DFT results

Crystal; Space group; Method; Remark; ω_max(Γ) [cm^-1]
Ti4WC2N3; R3m; PET-MAD-S 1.6 (machine-learned potential); without LO-TO splitting; 645